V_O in TiN(001)/m-HfO2(010)/TiN(001) with 3.7 additional O/nm², 4.3 Å from the electrode's outer plane at interface 1, in the monoclinic HfO2, at a site bonded to 4 Hf, 9.4×10¹³ per cm²
functional: HSE06
remark: one site in one model; includes a wider rearrangement of the stack; only its sign was checked against measurements
shift of the metal/oxide barrier for electrons (positive toward higher effective work function): -0.13 eV